Q: What does DFT-r2SCAN give for C3HfTi2 in P-3m1?
A: The G is 188 GPa and the elastic modulus (E) is 453 GPa.

Task: estimate the DFT-r2SCAN result for Ge2Mg2Rh in C2/m.
Answer: G 32 GPa and elastic modulus (E) 86 GPa